Calculated properties

| crystal | case | method | remark | segregation energy from the same sort of site in bulk RuAl (negative if bound) (most stable site) [eV] |
|---|---|---|---|---|
| Zn substituting for Al at the Σ3 (111)[1-10] symmetric tilt grain boundary in CsCl-type RuAl | 1.62 solutes per nm² of boundary | DFT (PBEsol) | not checked against measurements | -0.59 |